DFT results

- monoclinic ordered Ba2AsI0.5Cl0.5 (P2/m): r2SCAN+rVV10 computed SOC-corrected minimum direct gap 1.22 eV